Relaxed structures from a DFT study of the Ga vacancy at the Ga core of the Frank partial of vacancy type in GaAs (F-43m)

They can include metastable forms and reference structures, such as a clean host or a free molecule. Learned potentials proposed many of the starting structures, and made any amorphous part.

The defect in the dipole's cell (As308Ga307, charge -3), relaxed in r2SCAN:
615
Lattice="21.3215 -21.2769 -1.8854 20.0624 21.2769 1.9412 0 0 16.0337" pbc="T T T"
As 23.98 -11.873 0.049
Ga 26.301 -11.032 0.027
As 26.298 -8.573 0.029
Ga 21.7 -7.754 0.049
Ga 28.545 -7.595 -0.001
As 33.069 -7.403 0.045
Ga 7.867 -6.644 0.045
As 21.699 -5.311 0.048
As 28.527 -5.193 -0.001
Ga 23.996 -4.533 0.029
As 7.911 -4.177 0.037
Ga 30.536 -3.806 -0.01
Ga 10.276 -3.616 -0.036
Ga 3.362 -2.964 0.029
As 24.038 -2.104 0.008
Ga 26.304 -1.264 0.008
As 3.502 -0.479 0.042
As 37.718 -0.345 0.049
As 19.112 -18.339 0.09
Ga 21.498 -17.579 0.092
As 21.59 -15.115 0.071
Ga 23.951 -14.34 0.06
Ga 16.944 -14.107 0.077
As 17.003 -11.641 0.069
Ga 19.349 -10.95 0.063
Ga 12.43 -10.414 0.076
As 19.378 -8.5 0.06
As 12.446 -7.96 0.086
Ga 14.812 -7.393 0.058
Ga 35.279 -6.227 0.062
As 14.843 -4.962 0.059
Ga 17.185 -4.323 0.066
As 35.287 -3.708 0.057
Ga 37.646 -2.839 0.057
As 17.234 -1.903 0.091
Ga 19.552 -1.172 0.074
Ga 12.676 -0.598 0.091
Ga 29.523 -1.652 0.226
Ga 14.938 2.128 0.211
As 12.584 1.741 0.854
Ga 9.48 7.594 1.812
As 27.643 -1.94 1.932
As 7.376 6.185 1.937
As 14.082 7.673 1.925
As 9.541 10.059 1.886
As 16.308 11.037 1.95
Ga 11.683 11.378 1.925
Ga 27.474 -14.287 2.034
As 27.489 -11.776 2.039
Ga 29.688 -10.586 2.024
As 29.758 -8.116 2.036
Ga 25.153 -7.757 2.033
Ga 31.873 -6.73 2.048
As 25.14 -5.311 2.033
Ga 27.38 -4.342 1.952
As 31.903 -4.173 2.005
As 4.501 -3.854 2.034
As 7.149 -0.686 2.046
As 34.07 -0.262 2.047
Ga 4.814 0.304 2.03
Ga 38.963 0.457 2.049
As 22.998 1.172 2.046
Ga 25.321 1.922 2.036
As 4.978 2.808 2.005
As 32.154 3.456 2.039
Ga 7.39 3.607 2.008
Ga 34.532 4.018 2.029
As 25.316 4.336 2.025
As 18.531 4.526 2.046
Ga 27.675 4.873 2.043
Ga 20.822 5.297 2.028
As 34.652 6.508 2.014
As 27.731 7.319 2.011
As 20.845 7.738 1.996
Ga 30.104 7.846 2.009
Ga 23.162 8.468 2
Ga 16.327 8.591 1.968
As 30.126 10.302 1.999
As 23.19 10.913 1.984
Ga 25.532 11.588 1.99
Ga 18.613 11.868 1.966
As 25.566 14.037 1.979
As 18.642 14.325 1.956
Ga 20.982 15.101 1.967
As 21.053 17.56 1.958
As 22.685 -18.408 2.099
Ga 17.941 -17.49 2.094
As 25.13 -15.151 2.066
As 18.069 -15.011 2.08
Ga 20.43 -14.277 2.077
As 20.486 -11.812 2.067
As 13.549 -11.344 2.07
Ga 22.824 -11.043 2.055
Ga 15.9 -10.719 2.073
As 22.844 -8.585 2.051
As 15.923 -8.269 2.073
As 8.959 -7.586 2.052
Ga 18.27 -7.619 2.066
Ga 11.307 -6.975 2.06
As 18.293 -5.183 2.07
As 11.323 -4.497 2.061
Ga 20.608 -4.449 2.06
Ga 13.728 -4.114 2.064
Ga 6.886 -3.183 2.054
Ga 34.094 -2.845 2.058
As 20.692 -2.014 2.068
As 13.694 -1.72 2.07
Ga 23.01 -1.258 2.062
Ga 16.067 -1.067 2.08
As 16.243 1.326 2.09
Ga 18.514 2.094 2.062
Ga 13.972 5.273 2.13
Ga 31.794 0.972 2.199
As 11.553 4.768 2.516
As 12.735 1.498 3.379
As 10.853 6.9 3.685
Ga 12.895 8.301 3.914
As 12.894 10.739 3.929
As 15.153 14.266 3.947
As 17.512 17.604 3.948
As 19.976 20.875 3.945
Ga 26.297 -11.013 4.041
As 26.3 -8.541 4.045
As 12.447 -7.949 4.043
Ga 28.526 -7.49 4.027
As 33.075 -7.421 4.044
As 28.448 -5.048 4.035
Ga 24.024 -4.512 4.047
Ga 30.643 -4.036 4.039
As 35.295 -3.712 4.049
Ga 3.357 -2.966 4.03
Ga 26.512 -1.227 4.042
As 3.495 -0.482 4.003
Ga 1.165 0.395 3.996
Ga 35.38 0.516 4.036
As 26.45 1.149 4.047
Ga 21.866 2.008 4.048
Ga 15.023 2.127 4.024
As 8.558 2.608 4.041
As 35.627 3.048 4.034
Ga 3.759 3.645 3.991
As 28.775 3.983 4.035
As 21.915 4.445 4.037
Ga 31.134 4.476 4.04
Ga 24.229 5.17 4.039
Ga 17.419 5.349 4.049
As 31.209 6.931 4.019
Ga 33.573 7.472 4.019
As 24.276 7.604 4.001
As 17.432 7.785 3.992
Ga 26.62 8.248 3.988
Ga 19.73 8.582 4
As 26.646 10.686 3.987
As 19.749 11.032 3.978
Ga 29.019 11.233 3.998
Ga 15.135 11.787 3.955
Ga 22.076 11.787 3.985
As 22.121 14.243 3.975
Ga 24.475 14.954 3.984
Ga 17.473 15.136 3.958
Ga 19.879 18.4 3.956
As 19.115 -18.339 4.102
Ga 21.503 -17.582 4.104
As 21.593 -15.115 4.084
Ga 23.954 -14.338 4.073
Ga 16.945 -14.108 4.082
As 23.979 -11.866 4.061
As 17.006 -11.642 4.074
Ga 19.353 -10.946 4.071
Ga 12.435 -10.403 4.059
As 19.386 -8.495 4.068
Ga 21.711 -7.746 4.058
Ga 14.81 -7.373 4.082
Ga 7.868 -6.659 4.061
Ga 35.282 -6.234 4.058
As 21.723 -5.3 4.059
As 14.833 -4.937 4.091
Ga 17.182 -4.321 4.074
As 7.905 -4.196 4.066
Ga 37.654 -2.839 4.064
As 24.187 -2.087 4.05
As 17.234 -1.902 4.064
Ga 19.549 -1.167 4.054
Ga 12.687 -0.788 4.127
As 37.73 -0.345 4.054
As 30.552 0.024 4.062
Ga 8.236 0.1 4.149
As 19.559 1.264 4.09
As 15.155 4.523 4.093
Ga 10.271 -3.658 4.165
Ga 11.038 3.113 4.243
Ga 28.771 1.617 4.739
As 10.338 -1.245 4.806
Ga 9.56 7.358 5.798
As 9.606 9.915 5.84
Ga 31.897 0.839 5.926
As 7.357 6.151 5.903
Ga 11.685 11.354 5.925
Ga 27.508 -14.306 6.047
As 27.498 -11.79 6.035
Ga 29.72 -10.632 5.955
As 29.766 -8.141 6.004
Ga 31.88 -6.743 6.04
As 4.471 -3.865 6.04
Ga 34.114 -2.877 6.049
Ga 22.988 -1.268 6.035
Ga 4.671 0.327 6.026
As 22.959 1.161 6.044
Ga 25.253 1.887 6.034
As 4.958 2.814 5.996
As 32.157 3.393 6.017
Ga 7.383 3.601 6.017
Ga 34.519 4.014 6.033
As 25.349 4.319 6.023
Ga 27.696 4.984 5.991
Ga 20.807 5.285 6.041
As 34.652 6.504 6.025
As 27.72 7.397 5.998
As 13.992 7.553 5.951
As 20.856 7.729 5.999
Ga 30.106 7.867 6.017
Ga 16.246 8.529 5.989
Ga 23.171 8.467 6.001
As 30.131 10.32 6.009
As 23.192 10.909 5.989
As 16.286 10.994 5.967
Ga 25.537 11.568 5.996
Ga 18.594 11.848 5.978
As 25.568 14.021 5.99
As 18.632 14.311 5.967
Ga 20.974 15.094 5.974
As 21.046 17.556 5.964
As 22.697 -18.406 6.113
Ga 17.938 -17.488 6.102
As 25.147 -15.149 6.076
As 18.065 -15.009 6.089
Ga 20.426 -14.276 6.084
As 20.484 -11.811 6.076
As 13.537 -11.327 6.076
Ga 22.821 -11.041 6.066
Ga 15.897 -10.734 6.077
As 22.843 -8.583 6.064
As 15.924 -8.289 6.074
Ga 25.151 -7.752 6.055
As 8.974 -7.593 6.067
Ga 18.267 -7.625 6.073
Ga 11.356 -7.1 6.074
As 25.141 -5.307 6.059
As 18.288 -5.19 6.074
As 11.406 -4.675 6.08
Ga 20.603 -4.456 6.062
Ga 27.381 -4.336 6.117
As 31.899 -4.179 6.078
Ga 13.737 -4.011 6.097
Ga 6.838 -3.18 6.055
As 20.664 -2.022 6.057
As 27.667 -1.938 6.142
As 13.84 -1.567 6.136
Ga 16.186 -1.027 6.082
As 6.916 -0.662 6.078
As 34.147 -0.3 6.053
Ga 38.972 0.456 6.062
As 16.045 1.377 6.128
Ga 18.38 2.11 6.076
As 18.503 4.537 6.071
Ga 13.879 5.101 6.081
As 12.095 3.465 6.387
Ga 28.634 1.773 7.225
As 10.36 -1.192 7.341
Ga 29.527 -1.666 7.896
As 10.712 6.913 7.853
Ga 12.817 8.256 7.939
As 12.881 10.712 7.934
Ga 26.3 -11.033 8.049
Ga 28.543 -7.598 8.042
As 33.073 -7.408 8.045
Ga 10.276 -3.617 7.98
Ga 3.361 -2.965 8.047
Ga 26.306 -1.259 8.044
Ga 8.292 0.214 7.978
Ga 1.17 0.396 8.036
As 30.58 0.491 8.009
As 26.408 1.13 8.036
As 19.565 1.26 8.048
Ga 21.869 2.006 8.047
As 8.6 2.827 8.031
As 35.623 3.051 8.039
Ga 3.78 3.645 8.004
As 28.739 4.073 7.999
As 21.924 4.443 8.038
Ga 31.126 4.449 8.005
Ga 24.234 5.174 8.009
As 31.21 6.915 8.017
Ga 33.567 7.482 8.022
As 24.272 7.606 8.01
As 17.444 7.784 7.987
Ga 26.62 8.235 8.018
Ga 19.739 8.58 7.993
As 26.644 10.674 8.006
As 19.751 11.029 7.983
Ga 29.013 11.23 8.014
Ga 15.113 11.789 7.959
Ga 22.076 11.783 7.99
As 22.114 14.238 7.981
As 15.15 14.272 7.952
Ga 24.465 14.945 7.987
Ga 17.47 15.142 7.966
As 17.516 17.61 7.959
Ga 19.886 18.406 7.968
As 20.002 20.881 7.96
As 19.11 -18.34 8.108
Ga 21.498 -17.58 8.11
As 21.589 -15.116 8.088
Ga 23.951 -14.341 8.078
Ga 16.945 -14.107 8.093
As 23.979 -11.874 8.066
As 17.003 -11.641 8.086
Ga 19.349 -10.95 8.08
Ga 12.43 -10.415 8.092
As 26.296 -8.575 8.052
As 19.378 -8.5 8.078
As 12.446 -7.961 8.102
Ga 21.701 -7.754 8.07
Ga 14.812 -7.393 8.073
Ga 7.867 -6.644 8.062
Ga 35.281 -6.229 8.068
As 21.7 -5.311 8.071
As 28.524 -5.198 8.062
As 14.842 -4.962 8.074
Ga 23.997 -4.533 8.066
Ga 17.185 -4.323 8.079
As 7.911 -4.177 8.054
Ga 30.537 -3.822 8.097
As 35.289 -3.71 8.065
Ga 37.648 -2.839 8.074
As 24.042 -2.104 8.08
As 17.234 -1.903 8.099
Ga 19.551 -1.172 8.074
Ga 12.676 -0.596 8.104
As 3.501 -0.479 8.06
As 37.723 -0.345 8.069
Ga 35.373 0.522 8.063
Ga 10.663 4.42 8.125
As 15.1 4.532 8.119
Ga 17.377 5.352 8.08
Ga 14.937 2.127 8.225
As 12.583 1.742 8.87
Ga 9.479 7.593 9.816
As 7.376 6.184 9.95
As 14.082 7.673 9.938
As 9.542 10.058 9.887
Ga 11.684 11.374 9.926
Ga 27.476 -14.292 10.049
Ga 29.698 -10.606 10.034
Ga 4.815 0.304 10.047
Ga 31.865 0.968 10.044
Ga 25.306 1.942 10.038
As 4.978 2.808 10.021
As 32.154 3.457 10.036
Ga 7.391 3.606 10.024
Ga 34.535 4.022 10.041
As 25.301 4.35 10.038
Ga 27.654 4.894 10.022
Ga 20.822 5.298 10.039
As 34.651 6.51 10.029
As 27.729 7.333 10.016
As 20.845 7.739 10.01
Ga 30.106 7.84 10.023
Ga 23.162 8.469 10.011
Ga 16.328 8.591 9.983
As 30.127 10.298 10.016
As 23.19 10.913 9.999
As 16.308 11.036 9.965
Ga 25.534 11.584 10
Ga 18.613 11.867 9.983
As 25.567 14.034 9.993
As 18.642 14.324 9.972
Ga 20.983 15.1 9.984
As 21.053 17.56 9.976
As 22.685 -18.41 10.116
Ga 17.939 -17.492 10.111
As 25.131 -15.154 10.083
As 18.066 -15.012 10.097
Ga 20.429 -14.279 10.094
As 20.485 -11.814 10.084
As 27.491 -11.785 10.055
As 13.546 -11.346 10.087
Ga 22.824 -11.044 10.073
Ga 15.898 -10.722 10.089
As 22.845 -8.585 10.071
As 15.919 -8.272 10.089
As 29.777 -8.149 10.052
Ga 25.156 -7.755 10.059
As 8.96 -7.587 10.069
Ga 18.265 -7.623 10.082
Ga 11.307 -6.975 10.076
Ga 31.893 -6.746 10.062
As 25.153 -5.306 10.061
As 18.284 -5.186 10.086
As 11.322 -4.498 10.077
Ga 20.597 -4.452 10.076
Ga 27.412 -4.356 10.057
As 31.905 -4.246 10.063
Ga 13.727 -4.114 10.079
As 4.501 -3.856 10.05
Ga 6.886 -3.184 10.07
Ga 34.066 -2.906 10.067
As 20.649 -2.015 10.083
As 27.711 -1.933 10.052
As 13.69 -1.719 10.083
Ga 22.949 -1.246 10.076
Ga 16.062 -1.066 10.089
As 7.15 -0.687 10.062
As 34.081 -0.293 10.061
Ga 38.96 0.456 10.07
As 22.985 1.18 10.06
As 16.241 1.327 10.104
Ga 18.512 2.095 10.072
As 18.531 4.527 10.061
Ga 13.973 5.273 10.145
As 11.553 4.77 10.53
As 12.735 1.499 11.395
As 10.851 6.903 11.696
Ga 12.894 8.302 11.927
As 12.89 10.741 11.938
Ga 28.524 -7.569 12.044
Ga 3.357 -2.968 12.046
Ga 29.494 -1.691 12.036
As 3.496 -0.484 12.019
Ga 1.165 0.393 12.013
Ga 15.023 2.128 12.041
Ga 3.759 3.643 12.007
As 31.21 6.917 12.035
Ga 33.572 7.47 12.036
As 24.272 7.614 12.017
As 17.432 7.786 12.009
Ga 26.616 8.255 12
Ga 19.73 8.581 12.017
As 26.646 10.69 12.002
As 19.748 11.031 11.995
Ga 29.02 11.232 12.015
Ga 15.133 11.786 11.969
Ga 22.076 11.786 12.002
As 22.121 14.242 11.992
As 15.151 14.266 11.96
Ga 24.475 14.95 12
Ga 17.471 15.135 11.974
As 17.51 17.604 11.966
Ga 19.878 18.399 11.974
As 19.974 20.875 11.965
As 19.112 -18.342 12.118
Ga 21.5 -17.585 12.121
As 21.589 -15.12 12.1
Ga 23.95 -14.347 12.09
Ga 16.943 -14.112 12.099
As 23.973 -11.878 12.078
As 17.002 -11.646 12.091
Ga 19.349 -10.951 12.088
Ga 26.29 -11.036 12.058
Ga 12.435 -10.402 12.076
As 26.291 -8.575 12.062
As 19.378 -8.501 12.085
As 12.446 -7.949 12.059
Ga 21.702 -7.755 12.076
Ga 14.808 -7.375 12.099
As 33.081 -7.438 12.062
Ga 7.869 -6.658 12.077
Ga 35.281 -6.242 12.075
As 21.704 -5.311 12.076
As 28.509 -5.176 12.053
As 14.828 -4.939 12.108
Ga 24.004 -4.536 12.064
Ga 17.176 -4.323 12.091
As 7.906 -4.195 12.082
Ga 30.554 -3.843 12.056
As 35.291 -3.721 12.068
Ga 37.646 -2.843 12.081
As 24.072 -2.105 12.067
As 17.212 -1.903 12.08
Ga 26.353 -1.258 12.064
Ga 19.518 -1.163 12.07
Ga 12.689 -0.787 12.145
As 37.717 -0.347 12.073
As 30.537 0.485 12.066
Ga 35.363 0.518 12.059
As 26.387 1.131 12.059
As 19.548 1.268 12.104
Ga 21.851 2.019 12.061
As 8.559 2.608 12.057
As 35.62 3.048 12.051
As 28.734 4.094 12.057
As 15.155 4.525 12.111
As 21.909 4.453 12.053
Ga 31.123 4.454 12.056
Ga 24.22 5.184 12.056
Ga 17.42 5.349 12.065
Ga 10.272 -3.658 12.181
Ga 8.239 0.1 12.165
Ga 11.038 3.115 12.259
As 10.34 -1.245 12.823
Ga 28.605 1.802 12.823
Ga 9.564 7.351 13.816
As 7.358 6.147 13.919
As 9.61 9.901 13.855
Ga 11.688 11.344 13.943
Ga 29.729 -10.651 13.978
As 29.786 -8.173 14.021
Ga 27.411 -4.351 14.048
Ga 4.673 0.326 14.042
Ga 25.218 1.905 14.048
As 4.959 2.812 14.012
Ga 7.384 3.599 14.034
As 25.337 4.334 14.042
Ga 27.671 5.04 14.039
As 34.648 6.502 14.043
As 27.712 7.439 14.028
As 13.988 7.558 13.968
As 20.856 7.73 14.018
Ga 30.108 7.864 14.035
Ga 16.244 8.53 14.006
Ga 23.171 8.469 14.023
As 30.133 10.319 14.025
As 23.191 10.911 14.008
As 16.282 10.996 13.984
Ga 25.538 11.567 14.015
Ga 18.591 11.847 13.995
As 25.568 14.02 14.008
As 18.629 14.31 13.984
Ga 20.972 15.093 13.992
As 21.046 17.555 13.981
As 22.697 -18.407 14.129
Ga 17.937 -17.489 14.118
As 25.147 -15.153 14.093
As 18.064 -15.01 14.106
Ga 20.425 -14.277 14.101
Ga 27.51 -14.311 14.065
As 20.484 -11.812 14.092
As 27.5 -11.799 14.053
As 13.536 -11.328 14.093
Ga 22.822 -11.042 14.082
Ga 15.896 -10.736 14.095
As 22.845 -8.583 14.079
As 15.921 -8.291 14.091
Ga 25.155 -7.75 14.064
As 8.974 -7.592 14.083
Ga 18.263 -7.628 14.09
Ga 11.356 -7.099 14.092
Ga 31.896 -6.747 14.057
As 25.153 -5.302 14.065
As 18.28 -5.193 14.091
As 11.405 -4.675 14.097
Ga 20.592 -4.459 14.079
As 31.899 -4.24 14.056
Ga 13.737 -4.011 14.115
As 4.472 -3.865 14.057
Ga 6.839 -3.18 14.072
Ga 34.082 -2.927 14.072
As 20.619 -2.024 14.074
As 27.729 -1.931 14.053
Ga 22.923 -1.258 14.054
Ga 16.184 -1.027 14.107
As 6.918 -0.662 14.094
As 34.132 -0.325 14.074
Ga 38.968 0.453 14.079
Ga 31.915 0.85 14.088
As 22.932 1.169 14.061
As 16.044 1.378 14.146
Ga 18.379 2.111 14.097
As 32.151 3.395 14.054
Ga 34.52 4.013 14.054
As 18.503 4.539 14.09
Ga 13.879 5.104 14.099
Ga 20.807 5.287 14.063
As 13.839 -1.567 14.156
As 12.094 3.468 14.404
Ga 28.609 1.79 15.298
As 10.36 -1.191 15.36
As 10.71 6.916 15.877
Ga 8.293 0.213 15.996
As 26.379 1.126 16.033
As 8.6 2.827 16.05
Ga 3.78 3.643 16.02
As 28.731 4.097 16.024
Ga 24.235 5.174 16.04
As 31.208 6.915 16.038
Ga 33.566 7.481 16.042
As 24.271 7.606 16.033
As 17.443 7.785 16.005
Ga 12.816 8.258 15.961
Ga 19.739 8.58 16.013
As 12.877 10.715 15.961
As 26.643 10.681 16.032
As 19.75 11.029 16
Ga 29.013 11.231 16.03
Ga 15.11 11.79 15.979
Ga 22.076 11.783 16.009
As 22.114 14.238 15.998
As 15.146 14.273 15.975
Ga 24.464 14.945 16.005
Ga 17.467 15.141 15.984
As 17.514 17.61 15.975
Ga 19.884 18.405 15.984
As 19.999 20.88 15.975
Ga 1.171 0.395 16.051
As 30.548 0.519 16.115
Ga 35.365 0.52 16.089
As 19.563 1.26 16.071
Ga 21.866 2.008 16.077
As 35.621 3.049 16.057
Ga 10.664 4.421 16.145
As 21.925 4.444 16.061
As 15.099 4.534 16.137
Ga 31.122 4.45 16.05
Ga 17.376 5.352 16.099
Ga 26.616 8.244 16.057
